Relaxed structures from a DFT study of the ligand transfer F* + TiCl4 → Cl* + TiFCl3, which hands Cl to a top Sn atom (originally bonded to 5 O and 1 F) on fluorinated rutile SnO2(110), with 9.3 F per nm²

They can include metastable forms and reference structures, such as a clean host or a free molecule. Learned potentials proposed many of the starting structures, and made any amorphous part.

A slab (Cl4F24O84Sn48Ti), relaxed in r2SCAN+rVV10 with the first 78 atoms held:
161
Lattice="11.7086 0 0 4.0184 10.9974 0 0 0 32.5" pbc="T T F"
F 2.622 1.834 6.001
F 5.241 3.667 6.001
F 7.865 5.499 6.001
F 10.487 7.33 6.001
F 13.108 9.16 6.001
F 4.019 10.996 6
F 7.162 0.92 6.77
F 9.783 2.751 6.77
F 12.404 4.586 6.769
F 3.317 6.419 6.77
F 5.939 8.251 6.77
F 8.559 10.085 6.769
Sn 11.705 0.003 7.896
Sn 2.618 1.837 7.897
Sn 5.239 3.67 7.898
Sn 7.86 5.502 7.898
Sn 10.481 7.336 7.897
Sn 13.102 9.168 7.897
O 9.626 0.187 8.003
O 4.697 1.655 8.011
O 12.247 2.02 8.004
O 7.318 3.487 8.01
O 3.159 3.853 8.006
O 9.939 5.321 8.011
O 5.781 5.686 8.006
O 12.56 7.154 8.012
O 8.402 7.519 8.005
O 3.473 8.987 8.01
O 11.023 9.352 8.005
O 6.094 10.82 8.011
Sn 5.851 0.004 8.1
Sn 8.472 1.837 8.101
Sn 11.093 3.67 8.098
Sn 13.714 5.503 8.1
Sn 4.627 7.336 8.1
Sn 7.248 9.169 8.099
O 7.161 0.921 9.353
O 9.782 2.755 9.352
O 12.402 4.587 9.352
O 3.316 6.42 9.352
O 5.937 8.254 9.352
O 8.558 10.087 9.352
O 11.704 0.006 9.982
O 2.617 1.838 9.983
O 5.239 3.671 9.983
O 7.86 5.503 9.983
O 10.481 7.336 9.983
O 13.102 9.17 9.983
Sn 1.308 0.92 11.277
Sn 3.929 2.753 11.277
Sn 6.55 4.586 11.278
Sn 9.171 6.419 11.278
Sn 11.792 8.252 11.277
Sn 14.413 10.085 11.277
O 9.217 0.772 11.363
Sn 7.162 0.921 11.416
O 5.106 1.071 11.364
O 11.839 2.604 11.364
Sn 9.783 2.753 11.415
O 7.727 2.903 11.363
O 2.751 4.437 11.364
Sn 12.404 4.586 11.414
O 10.348 4.736 11.364
O 5.373 6.27 11.362
Sn 3.317 6.42 11.415
O 12.969 6.569 11.362
O 7.994 8.103 11.363
Sn 5.938 8.252 11.415
O 3.882 8.402 11.363
O 10.614 9.936 11.362
Sn 8.559 10.085 11.415
O 6.503 10.235 11.362
O 11.706 0.004 12.594
O 2.618 1.837 12.595
O 5.239 3.671 12.595
O 7.86 5.504 12.595
O 10.482 7.336 12.595
O 13.102 9.169 12.594
O 7.161 0.92 13.45
O 9.786 2.756 13.452
O 12.405 4.588 13.453
O 3.316 6.42 13.453
O 5.938 8.253 13.454
O 8.556 10.083 13.454
Sn 11.704 0.003 14.636
Sn 2.618 1.837 14.63
Sn 5.241 3.671 14.635
Sn 7.859 5.502 14.637
Sn 10.481 7.336 14.63
Sn 13.104 9.17 14.634
O 9.648 0.156 14.678
O 4.675 1.688 14.684
O 12.271 1.986 14.687
O 7.296 3.519 14.678
O 3.185 3.819 14.689
O 9.915 5.354 14.687
O 5.804 5.653 14.683
O 12.537 7.188 14.688
O 8.424 7.484 14.689
O 3.45 9.019 14.682
O 11.047 9.319 14.684
O 6.07 10.852 14.689
Sn 5.85 0.003 14.764
Sn 8.473 1.838 14.761
Sn 11.095 3.671 14.77
Sn 13.715 5.504 14.772
Sn 4.627 7.336 14.77
Sn 7.247 9.168 14.775
O 7.163 0.922 16.056
O 9.778 2.751 16.062
O 12.404 4.586 16.061
O 3.319 6.421 16.064
O 5.937 8.251 16.067
O 8.563 10.089 16.065
O 11.691 0.005 16.701
O 2.626 1.829 16.691
O 5.253 3.666 16.7
O 7.855 5.489 16.702
O 10.475 7.345 16.691
O 13.103 9.183 16.698
Sn 1.308 0.919 17.942
Sn 3.927 2.756 17.941
Sn 9.169 6.42 17.943
Sn 11.793 8.249 17.94
O 11.865 2.572 18.026
O 2.771 4.405 18.029
Sn 6.549 4.584 17.977
O 10.325 4.77 18.029
O 5.395 6.236 18.048
O 12.944 6.598 18.025
O 8.017 8.072 18.035
O 3.859 8.435 18.045
Sn 14.411 10.085 17.976
O 6.483 10.267 18.034
O 9.23 0.74 18.064
Sn 7.162 0.92 18.13
O 5.096 1.106 18.059
Sn 9.789 2.757 18.142
O 7.702 2.925 18.068
Sn 12.404 4.587 18.148
O 10.645 9.913 18.056
Sn 8.558 10.085 18.149
Sn 3.315 6.419 18.151
Sn 5.937 8.252 18.154
F 0.014 0.007 19.278
F 2.62 1.835 19.269
F 5.207 3.676 19.276
F 7.868 5.518 19.279
F 10.481 7.338 19.269
F 13.097 9.135 19.273
F 9.829 2.775 20.039
F 12.399 4.586 20.044
F 3.296 6.422 20.046
F 5.948 8.259 20.05
F 8.566 10.09 20.045
F 7.149 0.902 20.072
Cl 9.508 0.096 21.629
Cl 7.219 3.389 21.63
Ti 7.761 1.325 22.264
Cl 6.012 0.109 22.699
Cl 8.447 1.8 24.273

A slab (Cl4F24O84Sn48Ti), relaxed in r2SCAN+rVV10 with the first 78 atoms held:
161
Lattice="11.7086 0 0 4.0184 10.9974 0 0 0 32.5" pbc="T T F"
F 2.622 1.834 6.001
F 5.241 3.667 6.001
F 7.865 5.499 6.001
F 10.487 7.33 6.001
F 13.108 9.16 6.001
F 4.019 10.996 6
F 7.162 0.92 6.77
F 9.783 2.751 6.77
F 12.404 4.586 6.769
F 3.317 6.419 6.77
F 5.939 8.251 6.77
F 8.559 10.085 6.769
Sn 11.705 0.003 7.896
Sn 2.618 1.837 7.897
Sn 5.239 3.67 7.898
Sn 7.86 5.502 7.898
Sn 10.481 7.336 7.897
Sn 13.102 9.168 7.897
O 9.626 0.187 8.003
O 4.697 1.655 8.011
O 12.247 2.02 8.004
O 7.318 3.487 8.01
O 3.159 3.853 8.006
O 9.939 5.321 8.011
O 5.781 5.686 8.006
O 12.56 7.154 8.012
O 8.402 7.519 8.005
O 3.473 8.987 8.01
O 11.023 9.352 8.005
O 6.094 10.82 8.011
Sn 5.851 0.004 8.1
Sn 8.472 1.837 8.101
Sn 11.093 3.67 8.098
Sn 13.714 5.503 8.1
Sn 4.627 7.336 8.1
Sn 7.248 9.169 8.099
O 7.161 0.921 9.353
O 9.782 2.755 9.352
O 12.402 4.587 9.352
O 3.316 6.42 9.352
O 5.937 8.254 9.352
O 8.558 10.087 9.352
O 11.704 0.006 9.982
O 2.617 1.838 9.983
O 5.239 3.671 9.983
O 7.86 5.503 9.983
O 10.481 7.336 9.983
O 13.102 9.17 9.983
Sn 1.308 0.92 11.277
Sn 3.929 2.753 11.277
Sn 6.55 4.586 11.278
Sn 9.171 6.419 11.278
Sn 11.792 8.252 11.277
Sn 14.413 10.085 11.277
O 9.217 0.772 11.363
Sn 7.162 0.921 11.416
O 5.106 1.071 11.364
O 11.839 2.604 11.364
Sn 9.783 2.753 11.415
O 7.727 2.903 11.363
O 2.751 4.437 11.364
Sn 12.404 4.586 11.414
O 10.348 4.736 11.364
O 5.373 6.27 11.362
Sn 3.317 6.42 11.415
O 12.969 6.569 11.362
O 7.994 8.103 11.363
Sn 5.938 8.252 11.415
O 3.882 8.402 11.363
O 10.614 9.936 11.362
Sn 8.559 10.085 11.415
O 6.503 10.235 11.362
O 11.706 0.004 12.594
O 2.618 1.837 12.595
O 5.239 3.671 12.595
O 7.86 5.504 12.595
O 10.482 7.336 12.595
O 13.102 9.169 12.594
O 7.16 0.917 13.453
O 9.785 2.75 13.45
O 12.408 4.587 13.452
O 3.318 6.418 13.454
O 5.939 8.251 13.453
O 8.56 10.083 13.454
Sn 11.706 0.003 14.633
Sn 2.618 1.836 14.632
Sn 5.242 3.669 14.634
Sn 7.861 5.502 14.638
Sn 10.481 7.334 14.634
Sn 13.104 9.168 14.632
O 9.65 0.154 14.685
O 4.674 1.687 14.687
O 12.27 1.986 14.685
O 7.297 3.519 14.677
O 3.185 3.818 14.689
O 9.917 5.351 14.676
O 5.806 5.652 14.689
O 12.538 7.186 14.686
O 8.425 7.484 14.689
O 3.451 9.02 14.681
O 11.047 9.316 14.689
O 6.071 10.852 14.681
Sn 5.851 0.002 14.773
Sn 8.472 1.836 14.762
Sn 11.095 3.671 14.762
Sn 13.717 5.502 14.773
Sn 4.628 7.336 14.771
Sn 7.248 9.168 14.771
O 7.167 0.923 16.063
O 9.777 2.762 16.056
O 12.401 4.583 16.063
O 3.313 6.428 16.064
O 5.937 8.254 16.066
O 8.552 10.091 16.064
O -0.001 0.001 16.697
O 2.611 1.833 16.695
O 5.255 3.66 16.695
O 7.873 5.485 16.705
O 10.485 7.317 16.695
O 13.109 9.173 16.695
Sn 3.93 2.75 17.939
Sn 11.795 8.249 17.939
Sn 1.307 0.916 17.955
O 2.783 4.404 18.003
Sn 6.55 4.583 17.964
O 5.397 6.235 18.035
Sn 9.174 6.418 17.964
O 8.018 8.068 18.036
O 3.86 8.433 18.046
O 10.635 9.895 18.001
Sn 14.418 10.084 17.955
O 6.482 10.266 18.046
O 9.258 0.753 18.053
Sn 7.166 0.907 18.145
O 5.09 1.102 18.051
O 11.842 2.56 18.054
Sn 9.777 2.761 18.13
O 7.703 2.925 18.062
Sn 12.416 4.578 18.146
O 10.335 4.766 18.062
O 12.945 6.595 18.052
Sn 3.32 6.416 18.15
Sn 5.94 8.249 18.153
Sn 8.561 10.082 18.151
F 11.707 0.002 19.286
F 2.616 1.842 19.272
F 5.216 3.675 19.273
F 7.853 5.512 19.279
F 10.485 7.36 19.272
F 13.099 9.172 19.272
F 7.223 0.773 20.035
F 12.517 4.48 20.036
F 3.316 6.408 20.046
F 5.943 8.245 20.049
F 8.571 10.088 20.046
F 9.716 2.848 20.061
Cl 7.198 3.3 21.689
Cl 10.137 5.378 21.681
Ti 9.288 3.464 22.353
Cl 10.559 1.672 22.512
Cl 8.992 3.889 24.462

A slab (Cl4F24O84Sn48Ti), relaxed in r2SCAN+rVV10 with the first 78 atoms held:
161
Lattice="11.7086 0 0 4.0184 10.9974 0 0 0 32.5" pbc="T T F"
F 2.622 1.834 6.001
F 5.241 3.667 6.001
F 7.865 5.499 6.001
F 10.487 7.33 6.001
F 13.108 9.16 6.001
F 4.019 10.996 6
F 7.162 0.92 6.77
F 9.783 2.751 6.77
F 12.404 4.586 6.769
F 3.317 6.419 6.77
F 5.939 8.251 6.77
F 8.559 10.085 6.769
Sn 11.705 0.003 7.896
Sn 2.618 1.837 7.897
Sn 5.239 3.67 7.898
Sn 7.86 5.502 7.898
Sn 10.481 7.336 7.897
Sn 13.102 9.168 7.897
O 9.626 0.187 8.003
O 4.697 1.655 8.011
O 12.247 2.02 8.004
O 7.318 3.487 8.01
O 3.159 3.853 8.006
O 9.939 5.321 8.011
O 5.781 5.686 8.006
O 12.56 7.154 8.012
O 8.402 7.519 8.005
O 3.473 8.987 8.01
O 11.023 9.352 8.005
O 6.094 10.82 8.011
Sn 5.851 0.004 8.1
Sn 8.472 1.837 8.101
Sn 11.093 3.67 8.098
Sn 13.714 5.503 8.1
Sn 4.627 7.336 8.1
Sn 7.248 9.169 8.099
O 7.161 0.921 9.353
O 9.782 2.755 9.352
O 12.402 4.587 9.352
O 3.316 6.42 9.352
O 5.937 8.254 9.352
O 8.558 10.087 9.352
O 11.704 0.006 9.982
O 2.617 1.838 9.983
O 5.239 3.671 9.983
O 7.86 5.503 9.983
O 10.481 7.336 9.983
O 13.102 9.17 9.983
Sn 1.308 0.92 11.277
Sn 3.929 2.753 11.277
Sn 6.55 4.586 11.278
Sn 9.171 6.419 11.278
Sn 11.792 8.252 11.277
Sn 14.413 10.085 11.277
O 9.217 0.772 11.363
Sn 7.162 0.921 11.416
O 5.106 1.071 11.364
O 11.839 2.604 11.364
Sn 9.783 2.753 11.415
O 7.727 2.903 11.363
O 2.751 4.437 11.364
Sn 12.404 4.586 11.414
O 10.348 4.736 11.364
O 5.373 6.27 11.362
Sn 3.317 6.42 11.415
O 12.969 6.569 11.362
O 7.994 8.103 11.363
Sn 5.938 8.252 11.415
O 3.882 8.402 11.363
O 10.614 9.936 11.362
Sn 8.559 10.085 11.415
O 6.503 10.235 11.362
O 11.706 0.004 12.594
O 2.618 1.837 12.595
O 5.239 3.671 12.595
O 7.86 5.504 12.595
O 10.482 7.336 12.595
O 13.102 9.169 12.594
O 7.163 0.919 13.454
O 9.784 2.752 13.453
O 12.405 4.586 13.453
O 3.318 6.418 13.453
O 5.939 8.25 13.454
O 8.561 10.083 13.454
Sn 11.707 0.004 14.632
Sn 2.619 1.836 14.635
Sn 5.239 3.668 14.633
Sn 7.861 5.502 14.631
Sn 10.482 7.335 14.632
Sn 13.103 9.168 14.63
O 9.65 0.153 14.689
O 4.674 1.686 14.681
O 12.272 1.986 14.687
O 7.296 3.52 14.683
O 3.183 3.818 14.687
O 9.917 5.353 14.681
O 5.805 5.651 14.689
O 12.538 7.186 14.681
O 8.426 7.485 14.687
O 3.45 9.019 14.683
O 11.047 9.317 14.687
O 6.073 10.852 14.68
Sn 5.851 0.003 14.771
Sn 8.473 1.837 14.772
Sn 11.094 3.67 14.77
Sn 13.715 5.502 14.771
Sn 4.628 7.335 14.772
Sn 7.249 9.169 14.771
O 7.157 0.924 16.065
O 9.781 2.757 16.064
O 12.403 4.588 16.065
O 3.314 6.421 16.064
O 5.937 8.257 16.065
O 8.556 10.09 16.068
O 2.625 1.828 16.7
O 5.243 3.658 16.694
O 7.867 5.499 16.693
O 10.485 7.331 16.695
O 13.104 9.161 16.692
O 4.025 10.995 16.693
Sn 6.553 4.586 17.939
Sn 9.174 6.417 17.948
Sn 11.794 8.249 17.948
Sn 14.413 10.082 17.938
O 9.242 0.737 18.023
Sn 1.308 0.917 17.955
O 11.863 2.568 18.036
Sn 3.932 2.752 17.956
O 7.705 2.933 18.049
O 2.777 4.403 18.037
O 10.328 4.766 18.047
O 5.396 6.235 18.025
O 12.948 6.599 18.046
O 8.019 8.067 18.034
O 3.861 8.433 18.046
O 10.64 9.9 18.034
O 5.085 1.1 18.065
O 6.483 10.264 18.064
Sn 7.166 0.917 18.15
Sn 9.785 2.75 18.151
Sn 12.407 4.582 18.151
Sn 3.319 6.417 18.151
Sn 5.94 8.247 18.15
Sn 8.562 10.081 18.157
F 11.685 0.005 19.269
F 2.606 1.853 19.276
F 5.244 3.691 19.27
F 7.86 5.504 19.274
F 10.482 7.335 19.279
F 13.103 9.169 19.273
F 7.203 0.89 20.048
F 9.793 2.74 20.049
F 12.41 4.577 20.049
F 3.324 6.412 20.049
F 5.952 8.206 20.048
F 8.588 10.042 20.057
Cl 4.72 1.954 21.776
Cl 5.797 10.918 21.784
Ti 3.156 1.077 23.011
Cl 2.054 2.669 23.984
Cl 8.079 10.783 24.499

A slab (Cl4F24O84Sn48Ti), relaxed in r2SCAN+rVV10 with the first 78 atoms held:
161
Lattice="11.7086 0 0 4.0184 10.9974 0 0 0 32.5" pbc="T T F"
F 2.622 1.834 6.001
F 5.241 3.667 6.001
F 7.865 5.499 6.001
F 10.487 7.33 6.001
F 13.108 9.16 6.001
F 4.019 10.996 6
F 7.162 0.92 6.77
F 9.783 2.751 6.77
F 12.404 4.586 6.769
F 3.317 6.419 6.77
F 5.939 8.251 6.77
F 8.559 10.085 6.769
Sn 11.705 0.003 7.896
Sn 2.618 1.837 7.897
Sn 5.239 3.67 7.898
Sn 7.86 5.502 7.898
Sn 10.481 7.336 7.897
Sn 13.102 9.168 7.897
O 9.626 0.187 8.003
O 4.697 1.655 8.011
O 12.247 2.02 8.004
O 7.318 3.487 8.01
O 3.159 3.853 8.006
O 9.939 5.321 8.011
O 5.781 5.686 8.006
O 12.56 7.154 8.012
O 8.402 7.519 8.005
O 3.473 8.987 8.01
O 11.023 9.352 8.005
O 6.094 10.82 8.011
Sn 5.851 0.004 8.1
Sn 8.472 1.837 8.101
Sn 11.093 3.67 8.098
Sn 13.714 5.503 8.1
Sn 4.627 7.336 8.1
Sn 7.248 9.169 8.099
O 7.161 0.921 9.353
O 9.782 2.755 9.352
O 12.402 4.587 9.352
O 3.316 6.42 9.352
O 5.937 8.254 9.352
O 8.558 10.087 9.352
O 11.704 0.006 9.982
O 2.617 1.838 9.983
O 5.239 3.671 9.983
O 7.86 5.503 9.983
O 10.481 7.336 9.983
O 13.102 9.17 9.983
Sn 1.308 0.92 11.277
Sn 3.929 2.753 11.277
Sn 6.55 4.586 11.278
Sn 9.171 6.419 11.278
Sn 11.792 8.252 11.277
Sn 14.413 10.085 11.277
O 9.217 0.772 11.363
Sn 7.162 0.921 11.416
O 5.106 1.071 11.364
O 11.839 2.604 11.364
Sn 9.783 2.753 11.415
O 7.727 2.903 11.363
O 2.751 4.437 11.364
Sn 12.404 4.586 11.414
O 10.348 4.736 11.364
O 5.373 6.27 11.362
Sn 3.317 6.42 11.415
O 12.969 6.569 11.362
O 7.994 8.103 11.363
Sn 5.938 8.252 11.415
O 3.882 8.402 11.363
O 10.614 9.936 11.362
Sn 8.559 10.085 11.415
O 6.503 10.235 11.362
O 11.706 0.004 12.594
O 2.618 1.837 12.595
O 5.239 3.671 12.595
O 7.86 5.504 12.595
O 10.482 7.336 12.595
O 13.102 9.169 12.594
O 5.934 8.248 13.445
O 8.568 10.09 13.447
O 7.168 0.924 13.459
O 9.778 2.749 13.457
O 12.407 4.587 13.453
O 3.312 6.415 13.453
Sn 11.707 0.005 14.636
Sn 2.617 1.835 14.636
Sn 5.239 3.67 14.629
Sn 7.864 5.504 14.64
Sn 10.479 7.333 14.639
Sn 13.103 9.169 14.629
O 9.651 0.153 14.695
O 4.674 1.688 14.686
O 12.271 1.986 14.683
O 7.295 3.522 14.696
O 3.183 3.818 14.692
O 9.917 5.352 14.676
O 5.806 5.652 14.689
O 12.536 7.186 14.692
O 8.424 7.488 14.672
O 3.45 9.019 14.682
Sn 7.249 9.169 14.742
O 11.047 9.317 14.692
O 6.073 10.849 14.671
Sn 5.861 0.011 14.77
Sn 8.471 1.836 14.791
Sn 11.093 3.669 14.765
Sn 13.712 5.501 14.778
Sn 4.622 7.332 14.758
O 5.934 8.259 16.04
O 8.551 10.089 16.039
O 7.157 0.916 16.089
O 9.79 2.758 16.067
O 12.4 4.584 16.067
O 3.322 6.422 16.065
O 0.016 -0.001 16.701
O 2.615 1.819 16.701
O 5.237 3.668 16.691
O 7.874 5.518 16.706
O 10.464 7.326 16.706
O 13.11 9.164 16.69
Sn 3.925 2.753 17.941
Sn 6.556 4.581 17.931
Sn 11.797 8.243 17.931
Sn 14.416 10.086 17.941
O 9.244 0.739 18.025
Sn 1.308 0.919 17.986
O 5.07 1.085 18.049
O 11.865 2.572 18.048
O 7.707 2.928 18.025
O 2.778 4.407 18.032
O 5.406 6.245 18.047
Sn 9.168 6.424 18.012
O 12.959 6.599 18.03
O 8.008 8.078 17.999
O 10.622 9.89 18.038
O 6.483 10.257 18.045
Sn 9.787 2.756 18.149
O 10.326 4.772 18.057
Sn 5.938 8.248 18.102
O 3.875 8.435 18.058
Sn 8.558 10.081 18.095
Sn 7.166 0.916 18.205
Sn 12.405 4.587 18.155
Sn 3.32 6.415 18.151
F 11.68 0.003 19.28
F 2.627 1.861 19.28
F 5.243 3.668 19.263
F 7.847 5.453 19.279
F 10.533 7.331 19.279
F 13.102 9.166 19.262
F 9.79 2.751 20.045
F 12.429 4.597 20.05
F 3.351 6.43 20.047
F 6.003 8.276 20.041
F 8.491 10.021 20.034
Cl 7.136 0.884 20.511
F 8.349 7.586 20.772
Cl 6.151 10.727 21.6
Ti 7.46 8.859 21.696
Cl 6.277 7.612 23.038
Cl 9.054 9.561 23.016

A slab (Cl4F24O84Sn48Ti), relaxed in r2SCAN+rVV10 with the first 78 atoms held:
161
Lattice="11.7086 0 0 4.0184 10.9974 0 0 0 32.5" pbc="T T F"
F 2.622 1.834 6.001
F 5.241 3.667 6.001
F 7.865 5.499 6.001
F 10.487 7.33 6.001
F 13.108 9.16 6.001
F 4.019 10.996 6
F 7.162 0.92 6.77
F 9.783 2.751 6.77
F 12.404 4.586 6.769
F 3.317 6.419 6.77
F 5.939 8.251 6.77
F 8.559 10.085 6.769
Sn 11.705 0.003 7.896
Sn 2.618 1.837 7.897
Sn 5.239 3.67 7.898
Sn 7.86 5.502 7.898
Sn 10.481 7.336 7.897
Sn 13.102 9.168 7.897
O 9.626 0.187 8.003
O 4.697 1.655 8.011
O 12.247 2.02 8.004
O 7.318 3.487 8.01
O 3.159 3.853 8.006
O 9.939 5.321 8.011
O 5.781 5.686 8.006
O 12.56 7.154 8.012
O 8.402 7.519 8.005
O 3.473 8.987 8.01
O 11.023 9.352 8.005
O 6.094 10.82 8.011
Sn 5.851 0.004 8.1
Sn 8.472 1.837 8.101
Sn 11.093 3.67 8.098
Sn 13.714 5.503 8.1
Sn 4.627 7.336 8.1
Sn 7.248 9.169 8.099
O 7.161 0.921 9.353
O 9.782 2.755 9.352
O 12.402 4.587 9.352
O 3.316 6.42 9.352
O 5.937 8.254 9.352
O 8.558 10.087 9.352
O 11.704 0.006 9.982
O 2.617 1.838 9.983
O 5.239 3.671 9.983
O 7.86 5.503 9.983
O 10.481 7.336 9.983
O 13.102 9.17 9.983
Sn 1.308 0.92 11.277
Sn 3.929 2.753 11.277
Sn 6.55 4.586 11.278
Sn 9.171 6.419 11.278
Sn 11.792 8.252 11.277
Sn 14.413 10.085 11.277
O 9.217 0.772 11.363
Sn 7.162 0.921 11.416
O 5.106 1.071 11.364
O 11.839 2.604 11.364
Sn 9.783 2.753 11.415
O 7.727 2.903 11.363
O 2.751 4.437 11.364
Sn 12.404 4.586 11.414
O 10.348 4.736 11.364
O 5.373 6.27 11.362
Sn 3.317 6.42 11.415
O 12.969 6.569 11.362
O 7.994 8.103 11.363
Sn 5.938 8.252 11.415
O 3.882 8.402 11.363
O 10.614 9.936 11.362
Sn 8.559 10.085 11.415
O 6.503 10.235 11.362
O 11.706 0.004 12.594
O 2.618 1.837 12.595
O 5.239 3.671 12.595
O 7.86 5.504 12.595
O 10.482 7.336 12.595
O 13.102 9.169 12.594
O 3.315 6.422 13.448
O 7.161 0.921 13.46
O 9.778 2.751 13.456
O 12.399 4.585 13.451
O 5.94 8.256 13.45
O 8.563 10.09 13.455
Sn 11.705 0.005 14.632
Sn 2.618 1.838 14.629
Sn 5.241 3.672 14.638
Sn 7.858 5.501 14.637
Sn 10.481 7.338 14.63
Sn 13.102 9.169 14.631
O 9.649 0.153 14.687
O 4.674 1.69 14.696
O 12.269 1.987 14.683
O 7.294 3.52 14.685
O 3.184 3.821 14.682
O 9.915 5.355 14.691
O 5.803 5.655 14.674
O 12.537 7.186 14.682
O 8.425 7.484 14.687
O 3.45 9.019 14.683
O 11.048 9.319 14.686
O 6.071 10.854 14.684
Sn 5.856 0.008 14.785
Sn 8.467 1.834 14.783
Sn 11.09 3.669 14.769
Sn 13.712 5.501 14.757
Sn 4.63 7.338 14.76
Sn 7.25 9.171 14.767
O 3.316 6.418 16.047
O 7.164 0.92 16.09
O 9.786 2.751 16.064
O 12.41 4.587 16.061
O 5.933 8.255 16.06
O 8.561 10.075 16.062
O 11.705 0 16.695
O 2.606 1.847 16.69
O 5.239 3.691 16.703
O 7.843 5.504 16.7
O 10.489 7.338 16.691
O 13.105 9.166 16.696
Sn 1.305 0.921 17.947
Sn 3.927 2.748 17.934
Sn 9.173 6.418 17.932
Sn 11.794 8.254 17.948
Sn 14.411 10.087 17.948
O 9.245 0.744 18.04
O 5.075 1.092 18.018
O 11.865 2.573 18.044
O 7.706 2.944 18.039
Sn 6.546 4.595 17.99
O 10.333 4.771 18.013
O 5.387 6.247 18.029
O 8.009 8.065 18.045
O 3.846 8.424 18.046
O 10.634 9.898 18.039
O 6.479 10.27 18.017
Sn 9.784 2.761 18.145
O 2.778 4.411 18.055
Sn 12.404 4.586 18.145
Sn 3.319 6.417 18.112
O 12.963 6.608 18.053
Sn 5.935 8.26 18.145
Sn 8.555 10.08 18.142
Sn 7.158 0.924 18.205
F 2.618 1.833 19.269
F 5.236 3.613 19.27
F 7.909 5.495 19.271
F 10.485 7.33 19.269
F 13.103 9.17 19.281
F 4.018 10.993 19.277
F 9.811 2.782 20.042
F 12.379 4.633 20.041
F 5.877 8.344 20.042
F 8.523 10.069 20.04
F 3.344 6.398 20.052
Cl 7.153 0.923 20.512
F 5.756 5.683 20.783
Cl 3.132 4.159 22.008
Ti 4.485 5.887 22.007
Cl 3.614 7.84 22.532
Cl 5.677 5.495 23.789
